Calculated properties

| Compound | System | Method | Remark | Relative energy ΔE referenced to 0.5 perovskite BaTiO3 and 0.5 perovskite CaTiO3 [meV per formula unit] |
|---|---|---|---|---|
| a (110) superlattice of perovskite BaTiO3 and CaTiO3 | 1 and 1 cation planes in turn, stress-free | LDA | not checked against measurements; functionals give different forms of the perovskite cell | 203.9 |